crystal & method & remark & 0 K dissociation energy [eV] \\
\hline
gas-phase dissociation ZrF4(OH2)⁺ (in loosely held pieces) → ZrF3(OH2)⁺ + F & ωB97M-V//ωB97X-D3(BJ) & not checked against measurements; DFT may falsely share the charge between the ion's pieces & 1.16 \\
gas-phase reaction SnOCl$_2$⁻ → SnOCl + Cl⁻ & ωB97M-V//ωB97X-D3(BJ) & not checked against measurements & 2.21 \\